Si(100)-(2×1), with one Cl on each dimer atom, etch step (*Ge)2(*SiCl)SiCl → the surface without it + SiCl2(g) (SiCl2 leaving, with its neighbour's Cl; Ge in place of two of the site's Si neighbours), 1.18 nm² cell by transition-state theory on r2SCAN+rVV10 (remark: this method missed its lab check on barriers; for the first to leave a perfect terrace; the products lie above the transition state; the saddle may be that of another motion) => log10[k(25 °C)/s⁻¹] for crossing the barrier -64.2, log10[k(250 °C)/s⁻¹] for crossing the barrier -30.0, log10[k(600 °C)/s⁻¹] for crossing the barrier -11.8